At the vdW-DF-cx level, ZrTa$_5$C$_6$ [P$\bar{3}$m1] (remark: doubtful: it includes the strain energy of another functional's geometry) shows a ΔH$_f$ of -0.77 eV per atom.

According to r2SCAN+D3(BJ), Ga4AlP2As3 [Cm] (remark: doubtful: it includes the strain energy of another functional's geometry) has a ΔH$_f$ of -0.50 eV per atom.

At the r2SCAN meta-GGA level, TaNb3N4 [Imm2] (remark: doubtful: it includes the strain energy of another functional's geometry) shows a ΔH$_f$ of -1.29 eV per atom.

At the MACE-MPA-0+D3(BJ) (machine-learned potential) level, SrCaTiSnO$_6$ [Pmmm] shows a ΔH$_f$ of -2.87 eV per atom.